Computed values

Task: estimate the r²SCAN result for TiNb10 (C2/m).
Answer: main component Vzz of the EFG tensor at Ti 0.16 ×10²¹ V/m², asymmetry parameter of the electric field gradient at Ti 0.52, magnitude of the Ti quadrupole coupling constant 0.984 MHz and highest-frequency Ti NQR line 0.205 MHz